Task: estimate the r²SCAN result for tetragonal Na$_{5}$Y$_{4}$Si$_{4}$O$_{16}$F (I$\bar{4}$, tetragonal).
Answer: formation enthalpy -3.20 eV atom⁻¹

Q: What does r²SCAN give for triclinic Li$_{3}$Ge$_{4}$Br$_{11}$ (P$\bar{1}$, triclinic)?
A: The formation enthalpy is -0.95 eV atom⁻¹.

Task: estimate the PBE result for Ca2Au2Bi (Cmmm).
Answer: formation enthalpy -0.79 eV atom⁻¹

Q: What does r2SCAN+rVV10 give for tetragonal Al$_{2}$TeS$_{4}$ (P4$_{2}$/mnm, tetragonal)?
A: The formation enthalpy is -0.87 eV atom⁻¹.

Q: What does r2SCAN+rVV10 give for tetragonal BaRuPdSb$_{2}$ (I$\bar{4}$m2, tetragonal) (without spin polarization)?
A: The formation enthalpy is -0.60 eV atom⁻¹.

Task: estimate the r²SCAN result for cubic MgPtIn$_{2}$ (Fm$\bar{3}$m, cubic).
Answer: formation enthalpy -0.24 eV atom⁻¹

Q: What does r2SCAN+rVV10 give for trigonal SiPCl (P3m1, trigonal)?
A: The formation enthalpy is -0.71 eV atom⁻¹.

Q: What does r²SCAN give for orthorhombic YbGa (Cmcm, orthorhombic)?
A: The formation enthalpy is -0.60 eV atom⁻¹.

Q: What does PBEsol give for HfWB4 (Immm)?
A: The formation enthalpy is -0.63 eV atom⁻¹.

Q: What does PBEsol give for tetragonal ScNbO$_{4}$ (scandium niobate) (I4$_{1}$md, tetragonal)?
A: The formation enthalpy is -3.12 eV atom⁻¹.

Task: estimate the r²SCAN result for CsBaSb (P63/mmc).
Answer: formation enthalpy -0.99 eV atom⁻¹

Task: estimate the r²SCAN result for tetragonal HfIr$_{2}$B$_{2}$C (I4/mmm, tetragonal).
Answer: formation enthalpy -0.37 eV atom⁻¹

Task: estimate the rev-vdW-DF2 result for rhombohedral SnSb$_{2}$As$_{2}$ (R$\bar{3}$m, rhombohedral).
Answer: formation enthalpy 0.04 eV atom⁻¹

Q: What does r2SCAN+rVV10 give for trigonal Th$_{2}$AsN$_{2}$ (P$\bar{3}$m1, trigonal)?
A: The formation enthalpy is -1.72 eV atom⁻¹.

Q: What does r2SCAN+rVV10 give for cubic Cs$_{3}$TaS$_{4}$ (I$\bar{4}$3m, cubic)?
A: The formation enthalpy is -1.48 eV atom⁻¹.

Q: What does r2SCAN+rVV10 give for monoclinic NbO$_{2}$F (niobium dioxyfluoride) (Cc, monoclinic)?
A: The formation enthalpy is -2.98 eV atom⁻¹.